Within HSE, InSSe2Y [No. 9] (remark: doubtful: it includes the strain energy of another functional's geometry) is found to have an E_mix (ref. YInSe3 and YInS3, both R3c) of 0.331 meV/atom.